Computed values

According to DFT (r2SCAN), IrBi2 (C2/m) has a lowest zone-center optical phonon frequency (negative if imaginary) of 51.62 1/cm.
According to PET-OMat-S (machine-learned potential), Mg2AgPd3Zn2 (Fmmm) has a shear modulus (VRH average) of 38.64 GPa, a VRH Young's modulus of 103.2 GPa, a maximum zone-centre phonon frequency ω_max of the modelled cell of 284.7 1/cm, a mixing energy relative to MgAg2Zn and MgPd2Zn in the P4/mmm structure of 10.19 meV per atom, a VRH Poisson's ratio of 0.335 and a longitudinal sound velocity vl (polycrystalline) of 4.393 km s⁻¹.
According to DFT-PBEsol, Mg5Bi(10-10) (P-62m) (19.2 Å thick film) has a specific surface energy of 0.7 J m-2.
According to DFT-PBEsol, Gd2Au2Sn (P4/mbm) has an a-axis length of 7.865 Å, a c lattice constant of 3.764 Å, a density of 11.80 g/cc, an average distance from each atom to its closest neighbor of 2.915 Å and a minimum interatomic distance of 2.809 Å.
According to hybrid DFT (HSE06), Ta4ZnGaC2(11-20) (P-6m2) (6.2 Å thick film) (remark: doubtful: it includes the strain energy of another functional's geometry) has a specific surface energy of 2.8 J m-2.
According to DFT (r2SCAN), Na incorporated on the Si sublattice (Na_Si) in Mg2SiO4 (Cmc21) (sublattice concentration 1/6) (remark: doubtful) has a theoretical largest energy gap near the Fermi level of 4.438 eV. Experimentally, undoped Mg2SiO4 (forsterite, Pnma) has a band gap of 8.7 eV (300 K, normal-incidence specular reflectance).
At the MACE-MPA-0 (machine-learned potential) level, a neutral Se-on-Cr antisite (Se_Cr) (next to 3 S and 3 Se) in ordered CrS1.5Se0.5 (P3m1) (24-atom host supercell, chemical potentials taken from the elemental phases) (remark: doubtful: it includes the strain energy of another functional's geometry) shows an E_form of 4.4 eV.
At the DFT (r2SCAN) level, Hf2FeCu(1 1 0) (Fm-3m) (6.7 Å thick film) shows an average distance from each atom to its closest neighbor of 2.680 Å, a slab thickness between the outermost nuclei of 4.491 Å and a minimum interatomic distance of 2.578 Å.